Calculated properties

At the r2SCAN+rVV10 level, CdCoH3 (No. 63) (at 4 GPa) shows a D(E) averaged from about 0.2 eV below to about 0.2 eV above E_F of 0.139 states/eV per atom. At the HSE06@PBE level, cubic double perovskite BiYBa2O6 shows a theoretical minimum direct band gap of 3.556 eV. According to DFT-PBE, AlInCdO4 (No. 160) (at 6 GPa) has a volume strain ε_V of -3.709 %. At the GFN1-xTB (tight binding) level, ordered Ge0.5Si2.5N4 (No. 6) (+3% (010) biaxial strain) shows an average volume per atom of 12.1 Å^3/atom.